harmonic transition-state theory on r²SCAN+rVV10//rev-vdW-DF2 run on CH₃N(CH₂)CH₂(ads) → CH₃N(CH)CH₂(ads) + H(ads) on RhAl(110) with mixed Al/Rh termination (remark: the same calculation in rev-vdW-DF2 missed its lab check on barriers) finished: log10 of the forward rate constant in s⁻¹ (200 °C) = 5.3, log10 of the forward rate constant in s⁻¹ (300 °C) = 6.7, log10 of the forward rate constant in s⁻¹ (400 °C) = 7.6, log10 of the backward rate constant in s⁻¹ (300 °C, per site at unit coverages) = 4.7
harmonic transition-state theory on r²SCAN+rVV10//rev-vdW-DF2 run on surface step SiI₂OC(CH₃)(CHC(CH₃)(O))* → SiIOC(CH₃)(CHC(CH₃)(O))* + I* on the Ni/Si-terminated NiSi(111) surface (remark: the same calculation in rev-vdW-DF2 missed its lab check on barriers; no saddle was found on the path) finished: log10 of the forward rate constant in s⁻¹ (200 °C) = 10.4, log10 of the forward rate constant in s⁻¹ (300 °C) = 11.1, log10 of the forward rate constant in s⁻¹ (400 °C) = 11.6, log10 of the backward rate constant in s⁻¹ (300 °C, per site at unit coverages) = 6.2
harmonic transition-state theory on rev-vdW-DF2 run on B2* dissociation to 2 B* on Mo(110) (remark: this method missed its lab check on barriers; the saddle has no imaginary mode on a rigid slab) finished: log10 of the forward rate constant in s⁻¹ (200 °C) = 8.1, log10 of the forward rate constant in s⁻¹ (300 °C) = 9.0, log10 of the forward rate constant in s⁻¹ (400 °C) = 9.7, log10 of the backward rate constant in s⁻¹ (300 °C, per site at unit coverages) = 11.2
harmonic transition-state theory on rev-vdW-DF2 run on cyclo[CCHCHCHCH] ligand loss from Ni(cyclo[CCHCHCHCH])(CH₂CHCH₂)* to give Ni(CH₂CHCH₂)* and cyclo[CCHCHCHCH]* on Al/Ni-terminated NiAl(110) (remark: this method missed its lab check on barriers) finished: log10 of the forward rate constant in s⁻¹ (200 °C) = 6.2, log10 of the forward rate constant in s⁻¹ (300 °C) = 7.5, log10 of the forward rate constant in s⁻¹ (400 °C) = 8.4, log10 of the backward rate constant in s⁻¹ (300 °C, per site at unit coverages) = 9.4
harmonic transition-state theory on RPBE//rev-vdW-DF2 run on loss of one Cl atom from adsorbed SiCl₃ to the Ru(0001) surface, leaving SiCl₂* and Cl* finished: log10 of the forward rate constant in s⁻¹ (200 °C) = 10.7, log10 of the forward rate constant in s⁻¹ (300 °C) = 11.1, log10 of the forward rate constant in s⁻¹ (400 °C) = 11.4, log10 of the backward rate constant in s⁻¹ (300 °C, per site at unit coverages) = 4.4
harmonic transition-state theory on r²SCAN+rVV10//rev-vdW-DF2 run on the reaction Rh(CH2CHCH2)2* + O* → Rh(CH2CHCH2)(CH2CHCH)* + OH* on Rh(211) (remark: the same calculation in rev-vdW-DF2 missed its lab check on barriers; the slab's lower magnetic state isn't used) finished: log10 of the forward rate constant in s⁻¹ (200 °C, per site at unit coverages) = -0.5, log10 of the forward rate constant in s⁻¹ (300 °C, per site at unit coverages) = 2.0, log10 of the forward rate constant in s⁻¹ (400 °C, per site at unit coverages) = 3.8, log10 of the backward rate constant in s⁻¹ (300 °C, per site at unit coverages) = -2.6
harmonic transition-state theory on r²SCAN+rVV10//rev-vdW-DF2 run on the reaction Ti(cyclo[CCHCHCHCH])Cl3* → TiCl3* + cyclo[CCHCHCHCH]* on Al-terminated γ-TiAl(110) (remark: the same calculation in rev-vdW-DF2 missed its lab check on barriers; the slab's lower magnetic state isn't used) finished: log10 of the forward rate constant in s⁻¹ (200 °C) = 6.5, log10 of the forward rate constant in s⁻¹ (300 °C) = 7.7, log10 of the forward rate constant in s⁻¹ (400 °C) = 8.5
harmonic transition-state theory on optB88-vdW//rev-vdW-DF2 run on loss of one B atom from adsorbed BNB to the Ir(111) surface, leaving BN* and B* (remark: the same calculation in rev-vdW-DF2 missed its lab check on barriers) finished: log10 of the forward rate constant in s⁻¹ (200 °C) = -4.2, log10 of the forward rate constant in s⁻¹ (300 °C) = -1.2, log10 of the forward rate constant in s⁻¹ (400 °C) = 0.9, log10 of the backward rate constant in s⁻¹ (300 °C, per site at unit coverages) = 7.5
harmonic transition-state theory on RPBE//rev-vdW-DF2 run on the reaction CH3N(CH2)CHC(CH2)O* + O* → CH2N(CH2)CHC(CH2)O* + OH* on Cu(111) finished: log10 of the forward rate constant in s⁻¹ (200 °C, per site at unit coverages) = 7.2, log10 of the forward rate constant in s⁻¹ (300 °C, per site at unit coverages) = 8.1, log10 of the forward rate constant in s⁻¹ (400 °C, per site at unit coverages) = 8.8, log10 of the backward rate constant in s⁻¹ (300 °C, per site at unit coverages) = 10.4
harmonic transition-state theory on r²SCAN+rVV10//rev-vdW-DF2 run on Al(C₂H₅)(CH₃)* dissociation to Al(CH₃)* + C₂H₅* on Al₃Ti(110)-Al (remark: the same calculation in rev-vdW-DF2 missed its lab check on barriers; no saddle, as the path falls straight to the products) finished: log10 of the forward rate constant in s⁻¹ (200 °C) = 12.4, log10 of the forward rate constant in s⁻¹ (300 °C) = 12.4, log10 of the forward rate constant in s⁻¹ (400 °C) = 12.4, log10 of the backward rate constant in s⁻¹ (300 °C, per site at unit coverages) = 12.0
harmonic transition-state theory on optB88-vdW//rev-vdW-DF2 run on the reaction Ti(CH3CH(CH3)O)2(NH2)* → Ti(CH3CH(CH3)O)2* + NH2* on N/Ti-terminated TiN(100) (remark: the same calculation in rev-vdW-DF2 missed its lab check on barriers) finished: log10 of the forward rate constant in s⁻¹ (200 °C) = -0.6, log10 of the forward rate constant in s⁻¹ (300 °C) = 1.8, log10 of the forward rate constant in s⁻¹ (400 °C) = 3.4, log10 of the backward rate constant in s⁻¹ (300 °C, per site at unit coverages) = 9.7
harmonic transition-state theory on optB88-vdW//rev-vdW-DF2 run on reaction Ta(N(CH3)2)* + H* → Ta* + HN(CH3)2* on N-terminated ε-TaN(10-11) (remark: the same calculation in rev-vdW-DF2 missed its lab check on barriers; the saddle is only one stage's, and another may be higher; DFT didn't follow the whole path) finished: log10 of the forward rate constant in s⁻¹ (200 °C, per site at unit coverages) = -14.0, log10 of the forward rate constant in s⁻¹ (300 °C, per site at unit coverages) = -9.5, log10 of the forward rate constant in s⁻¹ (400 °C, per site at unit coverages) = -6.3, log10 of the backward rate constant in s⁻¹ (300 °C, per site at unit coverages) = 3.4
harmonic transition-state theory on r²SCAN+rVV10//rev-vdW-DF2 run on HfSi(210) surface reaction SiCl₂I* → SiClI* + Cl* (Si-terminated slab, cell edges b < c < a) (remark: the same calculation in rev-vdW-DF2 missed its lab check on barriers) finished: log10 of the forward rate constant in s⁻¹ (200 °C) = 11.3, log10 of the forward rate constant in s⁻¹ (300 °C) = 11.6, log10 of the forward rate constant in s⁻¹ (400 °C) = 11.7, log10 of the backward rate constant in s⁻¹ (300 °C, per site at unit coverages) = 8.1
harmonic transition-state theory on optB88-vdW//rev-vdW-DF2 run on CHCHCHCC(ads) → CHCHCH(ads) + C2(ads) on PtSi(011) with Si termination, axes b < a < c (remark: the same calculation in rev-vdW-DF2 missed its lab check on barriers; the surface itself rearranges) finished: log10 of the forward rate constant in s⁻¹ (200 °C) = -7.3, log10 of the forward rate constant in s⁻¹ (300 °C) = -3.6, log10 of the forward rate constant in s⁻¹ (400 °C) = -1.0
harmonic transition-state theory on r²SCAN+rVV10//rev-vdW-DF2 run on dissociation of adsorbed MoO₂I₂ into MoO₂I* and I* on Si-terminated t-MoSi₂(112) (tetragonal) (remark: the same calculation in rev-vdW-DF2 missed its lab check on barriers; the surface itself rearranges; the barrier may be too low, as DFT didn't follow the whole path) finished: log10 of the forward rate constant in s⁻¹ (200 °C) = 10.3, log10 of the forward rate constant in s⁻¹ (300 °C) = 10.7, log10 of the forward rate constant in s⁻¹ (400 °C) = 11.0, log10 of the backward rate constant in s⁻¹ (300 °C, per site at unit coverages) = 1.4
harmonic transition-state theory on RPBE//rev-vdW-DF2 run on CH₃C(O)CHCCH₂(ads) → CH₃CO(ads) + CH₂CCH(ads) on IrSi(011) with Si termination, axes b < a < c finished: log10 of the forward rate constant in s⁻¹ (200 °C) = 1.3, log10 of the forward rate constant in s⁻¹ (300 °C) = 3.2, log10 of the forward rate constant in s⁻¹ (400 °C) = 4.5, log10 of the backward rate constant in s⁻¹ (300 °C, per site at unit coverages) = 6.8, log10 of the reaction probability per collision from the gas (300 °C) = -4.0
harmonic transition-state theory on optB88-vdW//rev-vdW-DF2 run on MoO(HCl)(NH)Cl₂* dissociation to MoO(NH)Cl₂* + HCl* on β-Mo₂N(001) (Mo/N termination) (remark: the same calculation in rev-vdW-DF2 missed its lab check on barriers; only an estimate, as no saddle converged) finished: log10 of the forward rate constant in s⁻¹ (200 °C) = 10.5, log10 of the forward rate constant in s⁻¹ (300 °C) = 10.9, log10 of the forward rate constant in s⁻¹ (400 °C) = 11.2
harmonic transition-state theory on RPBE//rev-vdW-DF2 run on reaction TaH3(Cp)* → TaH2(Cp)* + H* on Si-terminated TaSi2(10-12) (remark: the surface itself rearranges) finished: log10 of the forward rate constant in s⁻¹ (200 °C) = 10.7, log10 of the forward rate constant in s⁻¹ (300 °C) = 11.2, log10 of the forward rate constant in s⁻¹ (400 °C) = 11.5, log10 of the backward rate constant in s⁻¹ (300 °C, per site at unit coverages) = 5.7
harmonic transition-state theory on optB88-vdW//rev-vdW-DF2 run on SiF₂N(CH₃)₂* → SiFN(CH₃)₂* + F* on C49 TiSi₂(021) (Si-terminated, a < c < b setting) (remark: the same calculation in rev-vdW-DF2 missed its lab check on barriers) finished: log10 of the forward rate constant in s⁻¹ (200 °C) = 6.8, log10 of the forward rate constant in s⁻¹ (300 °C) = 7.9, log10 of the forward rate constant in s⁻¹ (400 °C) = 8.7, log10 of the backward rate constant in s⁻¹ (300 °C, per site at unit coverages) = 8.9
harmonic transition-state theory on optB88-vdW//rev-vdW-DF2 run on reaction Al(hfac)(CH3)2* → Al(CH3)2* + hfac* on Al-terminated θ-CuAl2(001), hfac: hexafluoroacetylacetonate (remark: the same calculation in rev-vdW-DF2 missed its lab check on barriers) finished: log10 of the forward rate constant in s⁻¹ (200 °C) = 4.3, log10 of the forward rate constant in s⁻¹ (300 °C) = 5.8, log10 of the forward rate constant in s⁻¹ (400 °C) = 6.9, log10 of the reaction probability per collision from the gas (300 °C) = 0.0